When CdAg2SiS4 (#121) is calculated with DFT-HSE06, the mean atomic volume is 23 Å³ per atom. When CdHgSe2 (I-42d) is calculated with DFT-r2SCAN, the cell length a is 6.158 angstrom and the c lattice constant is 12.32 angstrom. We ran TASK on Co3Zn2Ge2 (R-3m) and found that its electronic DOS in a window of about ±0.2 eV centered on the Fermi energy is 0.618 states/eV per atom. We ran DFT-PBEsol on Lu2MgB6 (#191) and found that its elastic tensor component C33 is 352.9 GPa, its elastic tensor component C44 is 148.4 GPa, its highest Γ-point phonon frequency of the simulation cell is 690.3 cm^-1, its Hill-averaged Poisson ratio is 0.137, its polycrystalline P-wave velocity is 7.167 km s⁻¹ and its polycrystalline transverse sound velocity is 4.649 km s⁻¹. We ran DFT-PBEsol on the (110) surface of Ba4SrZn5 (P4/mmm) (5.6 Å film) and found that its calculated band gap is 0.0 eV. When CaLaSe2 (P4/mmm) is calculated with SevenNet-0 (machine-learned potential), the formation energy per atom is -2.0 eV/atom. We ran PET-MAD-S 1.6 (machine-learned potential) on the Ir5Ru4V4 (101) surface (#87) (film thickness 10.5 Å) and found that its surface formation energy is 3.2 J m⁻². We ran DFT-PBEsol on an O dopant on a N site (O_N) in Sr4N2HBr (#166) (substituted fraction x = 1/8) (remark: doubtful) and found that its total spin magnetic moment of the cell is 0.230 Bohr magnetons and its maximum spin magnetic moment on a single atom is 0.009 Bohr magnetons. When As substituting for Se (3-fold site) in RbTlCdSe2 (C2/m) (1 in 12) is calculated with DFT-HSE06, the substitution energy E_sub is 2.1 eV. We ran DFT-PBEsol on neutral La on the Pt site (La_Pt) (site 4 of 4) in Pt8La3Ca (#160) (48-site supercell, all Δμ = 0 relative to the elemental phases) (remark: doubtful) and found that its formation energy is 2.7 eV. We ran DFT-r2SCAN on NbTa2O6 (#136) and found that its calculated band gap is 0.0 eV. We ran DFT-PBEsol on Hg8S6TeSe (#6) and found that its mean atomic volume is 27 Å³ per atom. When the Al4Co2Ir (0001) surface (#166) (film thickness 6.5 Å) is calculated with DFT-PBEsol, the work function φ is 4.4 eV. When a Ta dopant on a Sn site (Ta_Sn) in SnSr2O4 (#138) (substituted fraction x = 1/4) is calculated with DFT-r2SCAN (remark: doubtful: the cell isn't fully relaxed), the substitution energy E_sub is -2.5 eV. When Ag5Cu3 (I4mm) is calculated with DFT-HSE06, the calculated band gap is 0.0 eV. We ran r2SCAN+rVV10 on a neutral missing Pd atom (v_Pd) (next to 4 Bi and 8 Pd) in BiPd6Mn (#123) (32-site supercell, all Δμ = 0 relative to the elemental phases) (remark: doubtful: it includes the strain energy of another functional's geometry) and found that its formation energy is 0.8 eV. We ran DFT-r2SCAN on the IrTi2Si2 (100) surface (#127) (film thickness 12.2 Å) and found that its electronic DOS in a window of about ±0.2 eV centered on the Fermi energy is 0.490 states/eV per atom. When a slab model of the (100) surface of Sc6CN2 (with a thickness of about 14 Å, orientation given in the ordered crystal's own axes) is calculated with DFT-PBEsol, the calculated band gap is 0.0 eV. We ran MGGAC on Sn2Sc2Mg (#127) and found that its electronic DOS in a window of about ±0.4 eV centered on the Fermi energy is 0.402 states/eV per atom. We ran DFT-r2SCAN on neutral Pt on the Ni site (Pt_Ni) (site 2 of 3) in Ni5Pt6Co (#123) (48-site supercell, all Δμ = 0 relative to the elemental phases) and found that its formation energy is 0.3 eV. When a Hf dopant on a La site (Hf_La) in RuLaBa2O6 (#2) (substituted fraction x = 1/4) is calculated with DFT-PBEsol (remark: not the ground state), the total spin magnetic moment of the cell is 11 Bohr magnetons and the maximum spin magnetic moment on a single atom is 1.576 Bohr magnetons. When the (110) surface of Sr4ZnIn (P4/mmm) (5.6 Å film) is calculated with SOGGA, the electronic DOS in a window of about ±0.2 eV centered on the Fermi energy is 0.988 states/eV per atom. We ran vdW-DF2 on an In dopant on a Mg site (In_Mg) (site 3 of 3) in Hf3Mg5 (#123) (substituted fraction x = 1/20) (remark: doubtful) and found that its substitution energy E_sub is 0.0 eV. We ran DFT-PBEsol on Zn2MgS3 (#36) and found that its cell length a is 11.59 angstrom, its unit-cell edge length b is 6.693 angstrom, its c lattice constant is 6.284 angstrom, its mass per unit volume is 3.424 g cm⁻³, its mean nearest-neighbour distance is 2.343 angstrom and its average distance from Mg to its 4 nearest neighbors is 2.443 angstrom.